compound	symmetry	system	method	fraction of bulk bonds broken in the ideal cut (bond cutoff 3.3 Å) [%]	undercoordinated atom fraction (as cut, before relaxation) [%]
W	Im-3m, #229	free-standing [100] nanowire (d = 0.44 nm), 3 atoms per unit cell	DFT-r2SCAN	62	100